Calculated properties

Within r2SCAN+rVV10, CsAgCdS2 (space group Cccm) is found to have a volume of 28 Å³/atom.
TaCu$_3$SeS$_3$ (0001) (space group R3m) was studied in r²SCAN (remark: may be polar), where its surface energy equals 0.7 J/m2.
IrNa$_2$N (space group Cmcm) was studied in r²SCAN, where its density equals 6.12 g/cm³, its energy above competing phases equals 68 meV/atom and its cohesive energy equals 3.67 eV/atom.
Within GGA-PBEsol, NbThC$_2$ (space group Pnma) is found to have an energy of formation of -0.5 eV/atom.
Cu5Sn4 (space group P1) was studied in r²SCAN, where its density equals 8.30 g/cm³, its energy above competing phases equals 43 meV/atom, its cohesive energy equals 3.57 eV/atom and its states at Fermi level equals 0.34 per eV per atom.
The (011) surface of Sr2ScO2(BO3) (space group Ima2) was studied in r²SCAN, where its surface energy equals 1.2 J/m2.
Within r²SCAN, the (001) surface of Cs2Rh2Cu4P5 (space group I4/mmm) is found to have a surface energy of 0.4 J/m2.
TlSbO$_2$ (space group C2/c) was studied in r²SCAN, where its energy of formation equals -1.2 eV/atom.